Relaxed structures from a DFT study of interstitial In near the interface of amorphous HfO2 on amorphous InGaZn4O7

They can include metastable forms and reference structures, such as a clean host or a free molecule. Learned potentials proposed many of the starting structures, and made any amorphous part.

A periodic cell (Ga11Hf40In12O157Zn44, charge +2, net moment 1 μB), relaxed in r2SCAN:
264
Lattice="11 0 0 0 11 0 0 0 26.5684" pbc="T T T"
O 4.371 8.611 0.244
O 10.978 7.114 0.543
O 2.975 6.479 0.682
O 9.731 9.48 0.834
In 1.43 2.506 0.868
O 6.741 8.949 0.971
Zn 0.177 10.76 1.038
Zn 7.33 7.097 1.059
O 6.176 5.526 1.271
Zn 5.919 1.793 1.481
O 1.333 4.471 1.497
Zn 2.834 8.319 1.526
O 1.836 9.913 1.559
In 7.999 10.469 1.576
O 5.176 10.984 1.569
O 10.852 1.53 2.02
Zn 4.432 5.97 1.974
Zn 3.312 0.03 2.141
Zn 10.182 7.914 2.152
O 7.797 1.399 2.285
O 2.604 1.818 2.48
O 8.917 4.075 2.609
Zn 6.951 4.363 2.625
Zn 5.514 9.102 2.552
O 5.432 3.217 2.669
O 8.437 7.205 2.716
Ga 9.294 2.309 2.757
O 4.242 7.736 2.917
Zn 1.464 5.134 3.252
O 3.448 5.351 3.601
O 0.113 6.479 3.63
O 7.054 9.933 3.602
Zn 0.965 1.762 3.732
In 3.696 3.169 3.73
O 10.237 9.131 3.89
In 9.076 5.652 4.045
O 3.989 10.502 3.989
Zn 8.197 8.59 4.34
Zn 5.773 0.195 4.371
O 9.918 1.795 4.497
O 1.683 3.459 4.45
O 7.13 4.806 4.586
Ga 3.603 6.966 4.607
O 2.184 8.299 4.599
Ga 0.389 7.925 4.746
Zn 10.088 10.864 4.748
O 4.981 1.958 5.003
O 1.225 0.226 5.12
Ga 2.723 9.994 5.144
Zn 6.321 3.274 5.273
O 8.296 7.138 5.568
O 5.042 7.304 5.708
O 10.03 4.877 5.802
Zn 1.013 4.596 5.925
Zn 6.524 6.082 5.989
Zn 9.503 2.999 6.05
O 2.365 6.013 6.205
O 8.967 10.309 6.232
O 6.001 10.809 6.417
O 0.126 7.87 6.562
Zn 5.377 8.945 6.635
Ga 1.107 1.261 6.684
O 7.726 2.29 6.668
O 5.213 4.377 6.727
Zn 4.62 1.29 6.751
O 3.355 9.472 6.846
Ga 7.693 0.4 6.919
O 0.365 2.902 6.936
In 9.441 6.492 7.217
O 2.803 1.098 7.381
Zn 2.035 7.636 7.411
Zn 3.623 5.174 7.452
Zn 10.312 9.449 7.481
O 0.107 0.21 7.83
O 7.511 5.51 7.783
In 6.472 3.573 8.184
O 6.34 8.309 8.266
Ga 2.802 10.478 8.433
O 5.104 1.968 8.524
Zn 0.485 3.75 8.735
O 10.586 5.449 8.655
O 9.488 8.148 8.736
O 7.719 0.132 8.834
O 3.433 6.854 8.771
O 1.636 9.06 8.784
O 2.45 4.11 8.873
Zn 3.288 2.392 9.298
Zn 4.554 8.34 9.32
In 6.547 6.376 9.386
Zn 5.851 0.489 9.479
Ga 0.377 0.711 9.591
In 7.868 9.094 9.588
O 4.295 10.232 9.598
Zn 8.733 1.57 9.756
O 10.598 2.341 9.846
O 7.625 3.103 9.784
O 2.172 0.711 9.882
O 5.156 4.875 9.952
Ga 10.133 6.096 10.278
In 2.982 5.572 10.392
O 10.354 10.472 10.486
In 0.724 8.927 10.594
O 8.303 6.417 10.713
O 5.911 7.865 10.706
Zn 8.246 4.416 11.048
O 0.468 7.004 11.131
O 3.765 2.351 11.258
O 6.001 0.537 11.433
O 10.118 4.624 11.521
In 3.672 0.144 11.608
Zn 5.1 3.791 11.557
O 8.06 9.256 11.663
O 8.746 1.44 11.828
Zn 10.369 2.744 11.851
O 1.976 4.687 12.024
O 3.676 6.709 12.124
O 1.878 9.905 12.066
Ga 6.998 1.919 12.22
Zn 9.409 10.632 12.191
O 7.008 3.785 12.32
Zn 2.255 2.781 12.426
Ga 5.254 7.574 12.36
Zn 8.278 7.469 12.515
Zn 6.482 10.093 12.679
Zn 2.739 8.376 12.845
O 4.613 9.298 12.802
Zn 0.373 5.736 12.858
O 0.58 1.941 13.066
O 4.755 4.119 13.46
O 6.484 6.867 13.545
O 3.407 0.699 13.644
Zn 3.122 5.243 13.588
O 9.667 6.908 13.701
Zn 1.313 0.098 13.845
O 6.221 1.693 13.888
O 1.576 7.304 13.858
O 10.115 10.037 13.865
Zn 6.463 4.871 13.951
Zn 0.003 8.323 14.224
O 7.19 9.416 14.303
O 2.563 3.112 14.416
O 10.842 4.67 14.475
Hf 4.416 2.342 14.727
Zn 3.947 10.209 14.941
In 7.991 2.326 14.953
Hf 0.652 2.88 15.11
O 1.946 9.633 15.175
O 2.953 5.737 15.402
Hf 8.837 9.824 15.439
O 7.636 5.023 15.515
Hf 6.486 7.808 15.537
O 0.794 0.947 15.623
Hf 9.571 5.823 15.552
O 4.363 8.322 15.573
Hf 2.319 7.592 15.904
O 4.741 0.735 16.024
O 8.528 7.777 15.985
O 9.723 2.918 16.092
O 0.3 7.103 16.143
O 8.133 0.477 16.24
O 4.759 3.779 16.155
O 10.468 9.487 16.531
O 6.955 2.555 16.802
O 1.507 3.563 16.846
O 5.774 6.567 16.931
O 6.341 9.326 16.917
Hf 3.224 4.714 17.113
Hf 1.224 10.57 17.095
Hf 6.112 0.401 17.45
Hf 6.468 4.626 17.473
O 2.604 9.029 17.533
O 9.627 5.849 17.645
O 3.143 6.643 17.729
Hf 8.877 2.147 17.773
Hf 10.318 7.824 17.834
Hf 4.582 8.264 17.87
O 2.206 0.992 18.088
O 10.508 0.905 18.171
O 4.804 4.461 18.548
Hf 1.009 2.461 18.582
O 4.829 10.215 18.588
O 8.705 8.723 18.739
O 7.775 0.639 18.817
O 0.209 9.539 18.824
O 10.16 3.365 18.853
O 7.67 3.508 18.863
O 7.367 6.027 19.001
O 5.332 1.702 19.209
O 2.313 4.076 19.199
O 0.587 7.095 19.342
Hf 9.015 4.987 19.556
Hf 9.502 10.587 19.625
O 5.47 7.773 19.698
Hf 4.216 3.336 20.124
Hf 7.575 7.79 20.168
Hf 4.418 0.036 20.339
Hf 1.7 5.707 20.389
O 2.473 10.41 20.44
Hf 1.193 8.871 20.458
Hf 7.204 2.032 20.594
O 0.91 2.122 20.571
O 9.15 1.36 20.72
O 10.838 4.874 20.835
O 2.717 7.545 20.814
O 8.928 6.577 20.983
O 8.574 9.507 21.11
O 6.257 0.34 21.242
O 3.484 1.682 21.155
O 5.862 3.509 21.151
O 3.591 5.071 21.233
O 10.977 10.456 21.169
O 8.446 3.851 21.255
Hf 10.279 2.852 21.571
Hf 4.688 7.419 21.603
O 4.585 9.526 21.818
Hf 1.717 0.738 21.881
O 0.053 8.001 22.058
O 6.684 8.16 22.124
O 1.411 5.896 22.439
O 5.864 5.936 22.554
Hf 10.125 6.02 22.626
O 7.393 2.163 22.76
Hf 9.814 9.747 22.797
O 10.962 1.345 22.881
Hf 6.75 4.101 22.947
Hf 6.283 10.128 22.856
O 1.874 3.317 23.01
O 1.814 9.728 22.964
Hf 3.122 4.735 23.225
O 10.367 3.986 23.284
O 3.651 7.227 23.361
Hf 1.635 7.722 23.454
O 8.292 5.481 23.553
O 8.973 8.034 23.622
O 8.186 10.695 23.554
O 4.739 3.531 23.712
O 2.421 1.021 23.813
Hf 7.077 7.116 24.014
O 5.625 0.504 24.262
Hf 0.616 2.516 24.491
O 0.047 6.715 24.525
O 5.894 8.812 24.562
Hf 7.777 1.425 24.668
O 10.811 9.639 24.652
Hf 4.081 1.946 24.906
O 2.545 5.691 24.924
O 9.585 2.002 25.018
O 7.304 3.538 24.98
Zn 9.21 4.061 25.003
Hf 1.878 10.442 24.996
O 5.637 6.087 25.204
O 2.226 8.434 25.268
Hf 3.981 7.19 25.502
O 2.445 2.931 25.65
Hf 9.9 8.085 25.635
O 0.016 4.058 25.828
O 3.637 0.065 25.854
O 8.162 7.149 25.859
O 0.838 0.872 26.043
Zn 5.97 4.388 26.197
Hf 5.502 10.171 26.162
O 7.273 0.304 26.299
O 5.211 2.58 26.4
Hf 1.149 5.639 26.431

A periodic cell (Ga11Hf40In12O157Zn44, net moment 1 μB), relaxed in r2SCAN:
264
Lattice="11 0 0 0 11 0 0 0 26.5684" pbc="T T T"
O 4.346 8.633 0.237
O 10.966 7.13 0.527
O 2.958 6.494 0.68
O 9.715 9.493 0.816
In 1.417 2.512 0.865
O 6.722 8.959 0.957
Zn 0.156 10.775 1.036
Zn 7.321 7.109 1.054
O 6.168 5.536 1.259
Zn 5.902 1.803 1.47
O 1.303 4.482 1.482
Zn 2.825 8.329 1.54
O 1.826 9.927 1.522
In 7.982 10.476 1.571
O 5.16 10.996 1.558
O 10.837 1.541 2.011
Zn 4.423 5.968 1.967
Zn 3.297 0.042 2.137
Zn 10.171 7.92 2.144
O 7.782 1.411 2.271
O 2.59 1.828 2.478
Zn 5.506 9.105 2.549
O 5.396 3.239 2.629
O 8.9 4.083 2.595
Zn 6.93 4.365 2.621
O 8.425 7.216 2.702
Ga 9.279 2.318 2.756
O 4.235 7.737 2.905
Zn 1.448 5.135 3.245
O 3.434 5.355 3.585
O 0.099 6.485 3.612
O 7.046 9.937 3.586
Zn 0.953 1.772 3.735
In 3.692 3.175 3.743
O 10.238 9.136 3.867
In 9.06 5.659 4.038
O 3.975 10.501 3.974
Zn 5.761 0.193 4.368
O 1.67 3.472 4.439
Zn 8.201 8.616 4.356
O 9.913 1.801 4.487
O 7.111 4.811 4.569
Ga 3.589 6.962 4.606
O 2.175 8.303 4.564
Ga 0.381 7.925 4.737
Zn 10.1 10.867 4.744
O 4.982 1.96 4.99
O 1.217 0.227 5.113
Ga 2.716 9.99 5.143
Zn 6.346 3.262 5.29
O 8.3 7.141 5.551
O 5.042 7.306 5.683
O 10.022 4.875 5.792
Zn 1.004 4.598 5.927
Zn 6.518 6.085 5.985
Zn 9.502 2.996 6.058
O 2.365 6.018 6.187
O 8.955 10.283 6.197
O 5.99 10.799 6.397
O 7.718 2.277 6.634
O 0.126 7.87 6.552
Zn 5.37 8.931 6.65
Ga 1.103 1.252 6.691
Zn 4.627 1.294 6.75
O 5.193 4.361 6.709
O 3.343 9.449 6.837
Ga 7.688 0.384 6.896
O 0.367 2.9 6.933
In 9.435 6.487 7.216
O 2.808 1.073 7.362
Zn 3.608 5.161 7.446
Zn 2.034 7.628 7.415
Zn 10.295 9.438 7.484
O 0.089 0.201 7.825
O 7.498 5.521 7.752
In 6.448 3.581 8.18
O 6.34 8.303 8.271
Ga 2.814 10.463 8.438
O 5.111 1.95 8.532
O 10.618 5.456 8.65
Zn 0.499 3.741 8.749
O 9.47 8.132 8.725
O 7.73 0.122 8.803
O 3.438 6.835 8.768
O 1.642 9.046 8.787
O 2.471 4.087 8.869
Zn 3.291 2.365 9.31
Zn 4.564 8.322 9.326
In 6.569 6.368 9.396
Zn 5.871 0.466 9.485
Ga 0.382 0.687 9.595
In 7.872 9.095 9.612
O 4.305 10.217 9.599
Zn 8.747 1.586 9.678
O 7.703 3.154 9.694
O 10.628 2.327 9.843
O 2.181 0.695 9.873
O 5.18 4.851 9.975
Ga 10.138 6.076 10.277
In 3.05 5.54 10.395
O 10.384 10.43 10.491
In 0.773 8.91 10.618
O 8.312 6.383 10.727
O 5.909 7.852 10.719
Zn 8.276 4.378 11.043
O 0.409 7.014 11.196
O 3.792 2.317 11.268
O 6.032 0.477 11.441
O 10.153 4.583 11.505
In 3.729 0.127 11.638
Zn 5.132 3.739 11.577
O 8.75 1.383 11.695
O 8.078 9.209 11.702
Zn 10.35 2.684 11.873
O 2.035 4.67 12.027
O 1.929 9.903 12.079
O 3.688 6.705 12.155
Zn 9.424 10.613 12.185
Ga 7.044 1.847 12.271
O 7.024 3.726 12.292
Zn 2.285 2.761 12.432
Ga 5.273 7.561 12.384
Zn 8.302 7.408 12.538
Zn 6.524 10.049 12.742
Zn 0.415 5.705 12.816
Zn 2.759 8.366 12.866
O 4.646 9.286 12.855
O 0.633 1.908 13.048
O 4.807 4.083 13.493
O 6.498 6.816 13.534
Zn 3.178 5.205 13.607
O 3.438 0.676 13.688
O 9.621 6.798 13.784
Zn 1.353 0.083 13.858
O 6.191 1.62 13.881
Zn 6.548 4.802 13.941
O 1.572 7.33 13.886
O 10.109 9.969 13.853
Zn 10.925 8.224 14.201
O 2.604 3.083 14.439
O 10.985 4.665 14.415
O 7.206 9.301 14.375
Hf 4.484 2.291 14.748
In 8.29 2.19 14.76
Zn 4.022 10.151 14.937
Hf 0.693 2.877 15.095
O 2.002 9.665 15.202
O 2.985 5.742 15.408
O 7.566 5.367 15.543
Hf 8.851 9.813 15.451
O 0.724 0.946 15.626
Hf 9.686 5.638 15.636
Hf 6.644 7.59 15.573
O 4.385 8.281 15.617
Hf 2.314 7.592 15.903
O 4.825 0.691 16.067
O 8.617 7.803 16.12
O 9.841 3.312 16.247
O 4.79 3.758 16.193
O 0.307 7.01 16.173
O 8.147 0.45 16.314
O 10.528 9.455 16.483
O 7.17 2.776 16.572
O 1.551 3.55 16.853
O 5.699 6.544 16.992
O 6.383 9.217 16.963
Hf 3.235 4.713 17.122
Hf 1.234 10.564 17.083
Hf 6.169 0.205 17.444
Hf 6.446 4.598 17.418
O 2.589 9.015 17.55
Hf 8.837 2.252 17.712
O 9.654 5.827 17.724
O 3.097 6.628 17.761
Hf 10.276 7.84 17.803
Hf 4.574 8.216 17.845
O 2.174 1.004 18.1
O 10.458 0.952 18.136
Hf 0.963 2.472 18.559
O 4.793 4.454 18.561
O 4.841 10.166 18.608
O 7.741 0.713 18.823
O 8.694 8.778 18.751
O 0.18 9.578 18.794
O 7.607 3.52 18.855
O 10.093 3.321 19.019
O 7.368 6.08 19
O 5.293 1.713 19.239
O 2.281 4.087 19.215
O 0.572 7.135 19.336
Hf 8.971 5.017 19.584
Hf 9.482 10.638 19.607
O 5.458 7.76 19.713
Hf 4.189 3.339 20.122
Hf 7.557 7.817 20.163
Hf 4.402 0.05 20.331
Hf 1.686 5.741 20.37
Hf 1.166 8.892 20.424
O 2.458 10.422 20.423
Hf 7.166 2.043 20.581
O 0.916 2.121 20.554
O 9.105 1.345 20.777
O 10.818 4.928 20.83
O 2.691 7.58 20.832
O 8.901 6.604 21.003
O 8.55 9.539 21.109
O 6.242 0.337 21.233
O 3.473 1.681 21.187
O 5.83 3.523 21.155
O 3.589 5.124 21.218
O 10.962 10.473 21.151
O 8.398 3.864 21.273
Hf 10.262 2.864 21.51
Hf 4.673 7.425 21.593
O 4.567 9.536 21.817
Hf 1.706 0.743 21.873
O 0.038 8.031 22.046
O 6.667 8.171 22.126
O 1.401 5.921 22.431
O 5.851 5.946 22.565
Hf 10.128 6.038 22.618
O 7.335 2.162 22.767
Hf 9.788 9.77 22.776
O 10.957 1.378 22.853
Hf 6.754 4.113 22.931
Hf 6.267 10.139 22.851
O 1.892 3.357 23.019
O 1.809 9.76 22.963
O 10.363 3.994 23.242
Hf 3.136 4.778 23.213
O 3.639 7.234 23.362
Hf 1.629 7.754 23.427
O 8.293 5.499 23.554
O 8.956 8.061 23.618
O 8.167 10.711 23.559
O 4.731 3.554 23.713
O 2.387 1.048 23.817
Hf 7.063 7.129 24.012
O 5.599 0.509 24.257
Hf 0.608 2.54 24.462
O 0.042 6.741 24.507
O 5.881 8.824 24.561
O 10.796 9.662 24.637
Hf 7.756 1.444 24.662
Hf 4.06 1.969 24.889
O 2.543 5.694 24.927
O 9.569 2.022 24.99
O 7.297 3.561 24.972
Zn 9.202 4.081 24.972
Hf 1.857 10.461 24.999
O 5.621 6.11 25.209
O 2.209 8.448 25.252
Hf 3.961 7.207 25.501
Hf 9.889 8.107 25.619
O 2.431 2.942 25.655
O 3.617 0.085 25.847
O 0.001 4.085 25.795
O 8.154 7.164 25.852
O 0.811 0.891 26.035
Zn 5.959 4.4 26.187
Hf 5.483 10.189 26.154
O 7.256 0.318 26.293
O 5.208 2.586 26.376
Hf 1.136 5.653 26.42

A periodic cell (Ga11Hf40In12O157Zn44, charge +3), relaxed in r2SCAN:
264
Lattice="11 0 0 0 11 0 0 0 26.5684" pbc="T T T"
O 4.414 8.591 0.171
O 2.986 6.438 0.629
O 10.962 7.17 0.604
In 1.438 2.597 0.854
O 9.71 9.55 0.894
O 6.733 9.017 1.016
Zn 0.126 10.853 1.093
Zn 7.331 7.171 1.158
O 1.901 10.008 1.184
O 6.173 5.611 1.295
Zn 2.868 8.371 1.449
Zn 5.871 1.863 1.491
O 1.232 4.534 1.486
O 5.177 0.039 1.566
In 7.975 10.55 1.638
O 10.82 1.618 2.024
Zn 4.416 6.002 1.998
Zn 3.296 0.094 2.094
Zn 10.139 7.95 2.224
O 7.761 1.498 2.293
O 2.595 1.882 2.449
O 5.343 3.349 2.569
Zn 5.512 9.151 2.628
O 8.873 4.174 2.668
Zn 6.905 4.425 2.699
Ga 9.261 2.411 2.784
O 8.394 7.303 2.812
O 4.192 7.807 2.872
Zn 1.424 5.209 3.238
O 3.404 5.434 3.606
O 7.03 10.007 3.621
Zn 0.946 1.872 3.706
In 3.688 3.245 3.737
O 0.069 6.533 3.659
O 10.246 9.212 3.904
O 3.954 10.578 3.945
In 9.011 5.746 4.135
Zn 5.74 0.294 4.355
O 1.677 3.541 4.434
O 9.913 1.905 4.511
O 2.147 8.379 4.518
Zn 8.193 8.752 4.524
O 7.062 4.912 4.622
Ga 3.559 7.05 4.611
Zn 10.12 10.975 4.711
Ga 0.372 7.978 4.769
O 4.993 2.087 5
O 1.246 0.328 5.052
Ga 2.704 10.05 5.123
Zn 6.334 3.39 5.458
O 8.241 7.222 5.69
O 5.014 7.401 5.683
Zn 1.004 4.703 5.908
O 10.016 4.981 5.868
Zn 9.517 3.093 6.101
Zn 6.491 6.171 6.086
O 8.862 10.392 6.076
O 2.351 6.113 6.214
O 5.967 10.874 6.358
Ga 1.153 1.375 6.607
O 0.067 7.943 6.57
Zn 4.635 1.333 6.737
O 7.727 2.436 6.712
Zn 5.345 9.013 6.68
O 3.253 9.509 6.832
Ga 7.658 0.521 6.891
O 0.413 3.004 6.91
O 5.328 4.517 6.867
In 9.44 6.577 7.327
Zn 10.167 9.571 7.342
O 2.82 1.154 7.37
Zn 3.674 5.296 7.422
Zn 1.951 7.66 7.518
O 0.11 0.281 7.675
O 7.614 5.505 7.975
O 6.334 8.344 8.28
In 6.561 3.644 8.4
Ga 2.603 10.467 8.395
O 5.197 2.029 8.481
O 7.692 0.28 8.702
Zn 0.601 3.886 8.695
O 10.667 5.582 8.741
O 9.387 8.387 8.725
O 2.565 4.139 8.827
O 3.453 6.88 8.784
O 1.455 9.066 8.83
Zn 3.288 2.359 9.169
Zn 4.593 8.35 9.319
Ga 0.193 0.931 9.407
Zn 5.724 0.503 9.503
O 4.161 10.244 9.505
In 6.689 6.443 9.571
In 7.69 9.333 9.725
O 2 0.774 9.796
O 10.61 2.6 9.774
O 5.299 4.887 10.043
In 10.933 8.923 10.28
Zn 8.178 1.337 10.407
O 7.306 3.113 10.425
In 3.235 5.492 10.377
O 10.086 10.868 10.361
Ga 10.215 5.891 10.464
O 5.963 7.98 10.765
O 8.367 6.115 10.88
O 3.994 2.12 11.037
O 6.829 10.935 11.005
O 0.426 7.096 11.139
Zn 5.493 3.349 11.348
In 3.296 10.913 11.396
O 8.888 8.863 11.454
Zn 10.593 2.607 11.72
Zn 8.306 4.279 11.656
O 10.301 4.543 11.751
O 1.568 9.725 11.879
O 2.187 4.574 11.989
O 3.621 6.808 12.075
Zn 2.498 2.618 12.226
Zn 1.984 7.883 12.189
Zn 9.412 10.598 12.198
O 8.959 1.54 12.297
Ga 5.098 7.851 12.428
Zn 8.305 7.385 12.502
O 4.677 9.659 12.553
Zn 6.364 10.697 12.841
O 0.819 1.817 12.934
Zn 0.563 5.35 13.026
O 5.074 3.956 13.245
O 3.378 0.798 13.323
O 6.497 6.945 13.278
O 8.088 4.075 13.612
Zn 3.378 5.06 13.561
Zn 1.116 10.85 13.582
O 6.414 1.535 13.665
Ga 8.124 2.225 13.842
O 1.335 7.013 13.816
O 10.252 9.922 13.812
Zn 6.404 5.071 13.992
O 9.302 6.789 14.106
O 7.274 9.539 14.146
O 2.778 3.15 14.226
Zn 10.755 8.07 14.335
Hf 4.574 2.087 14.411
Zn 3.942 10.019 14.416
O 10.818 4.284 14.632
O 4.47 8.027 14.678
Hf 1.008 2.67 14.933
O 2.065 9.549 14.882
O 9.172 1.507 15.205
Hf 6.549 7.864 15.243
Hf 8.833 10.378 15.254
Hf 9.151 5.188 15.369
O 3.056 5.592 15.439
O 0.976 0.789 15.522
Hf 2.552 7.542 15.465
O 4.624 0.383 15.598
O 7.109 5.919 15.674
O 0.616 7.818 16.249
O 4.619 3.003 16.291
O 8.027 3.718 16.34
O 8.205 8.623 16.331
O 10.275 9.89 16.537
O 7.488 0.297 16.585
O 1.725 3.282 16.753
Hf 1.296 10.217 16.762
O 5.743 8.53 16.957
O 9.657 6.032 17.149
Hf 3.412 4.536 17.21
O 5.038 6.107 17.176
O 2.899 8.721 17.215
In 4.239 1.085 17.428
Hf 8.629 2.013 17.373
Hf 10.117 7.987 17.537
Hf 6.639 4.778 17.64
O 2.183 0.723 17.896
Hf 6.975 9.877 17.857
O 10.172 3.454 18.05
O 10.311 0.981 18.169
Hf 4.346 7.684 18.224
O 2.773 6.193 18.284
Hf 0.913 2.347 18.454
O 7.343 2.973 18.593
O 4.939 4.203 18.643
O 0.259 9.427 18.717
O 5.09 10.111 18.703
O 8.493 8.82 18.826
O 7.691 5.881 18.915
O 7.803 0.451 19.043
O 2.46 3.743 19.124
O 4.925 1.631 19.249
Hf 9.63 5.088 19.244
O 0.179 6.877 19.279
Hf 9.623 10.704 19.693
O 5.707 7.604 19.814
Hf 1.859 5.637 20.048
Hf 4.218 3.259 20.278
O 0.879 1.855 20.428
O 0.236 4.45 20.373
Hf 1.167 8.78 20.39
Hf 4.463 10.951 20.447
Hf 7.404 2.084 20.546
O 2.868 7.568 20.494
Hf 7.768 7.703 20.46
O 2.52 10.291 20.462
O 8.839 3.704 20.577
O 9.24 1.232 20.941
O 9.127 6.41 21.035
O 5.977 3.487 21.171
O 3.506 5.022 21.25
O 8.771 9.392 21.173
O 0.112 10.394 21.158
O 6.278 0.455 21.319
O 3.532 1.567 21.377
Hf 10.426 2.852 21.549
Hf 4.743 7.432 21.661
Hf 1.751 0.655 21.946
O 4.679 9.486 21.884
O 0.109 8.088 22.123
O 6.787 8.194 22.206
O 1.315 5.958 22.309
O 5.922 5.986 22.485
O 7.645 2.46 22.741
O 1.601 3.184 22.799
Hf 10.097 6.156 22.802
O 10.929 1.173 22.94
Hf 9.95 9.888 22.851
Hf 6.361 10.201 22.899
Hf 6.508 4.127 23.089
O 10.282 4.115 23.135
O 1.883 9.756 23.108
Hf 2.783 4.66 23.153
O 3.639 7.282 23.342
Hf 1.644 7.744 23.517
O 8.237 10.777 23.53
O 4.553 3.576 23.631
O 8.23 5.488 23.635
O 9.038 8.059 23.681
O 2.338 1.05 23.936
Hf 7.12 7.169 24.113
O 5.695 0.636 24.222
Hf 0.566 2.419 24.525
O 0.047 6.774 24.615
O 5.982 8.897 24.576
Hf 7.782 1.493 24.656
O 10.832 9.697 24.749
O 2.44 5.747 24.821
Hf 4.051 1.969 24.906
Zn 9.166 4.101 24.921
O 9.583 2.072 25.046
O 7.203 3.521 25.049
O 5.645 6.056 25.148
Hf 1.911 10.432 25.182
O 2.214 8.396 25.344
Hf 3.972 7.143 25.49
O 2.4 3.045 25.554
O 10.998 4.121 25.722
Hf 9.894 8.174 25.73
O 3.721 0.104 25.839
O 8.149 7.232 25.934
O 0.829 0.956 26.098
Hf 5.558 10.192 26.198
O 7.313 0.351 26.291
Zn 5.951 4.416 26.317
O 5.098 2.646 26.418
Hf 1.097 5.693 26.411
